Simulation summary

compound, space group, case, functional, remark, result
MgRuNiAl (110) surface, F-43m, 16.8 Å thick film, HSE12, doubtful, electronic DOS in a window of about ±0.2 eV centered on the Fermi energy 0.312 states/eV per atom
LaCr2P2, I4/mmm, -, HSE03, -, electronic DOS in a window of about ±0.2 eV centered on the Fermi energy 0.429 states/eV per atom; spin polarization near the Fermi level -26.43 %; maximum atom-resolved spin moment 2.516 μB